| compound | symmetry | case | method | remark | interstitial F–vacancy binding energy without zero-point correction (positive = attractive) [eV] | energy released when the vacancy captures an interstitial F atom (positive if exothermic, with r²SCAN zero-point correction) [eV] |
|---|---|---|---|---|---|---|
| iridium monosilicide | Pnma, No. 62 | V_Si–F complex, F at a site neighboring 4 Ir | RPBE on rescaled r²SCAN geometries | not checked against measurements | 2.06 | 2.09 |
| moly disilicide | I4/mmm, No. 139 | V_Si–F complex, F adjacent to 1 Mo and 4 Si | r²SCAN+rVV10 on rescaled r²SCAN geometries | not checked against measurements | 4.28 | 4.31 |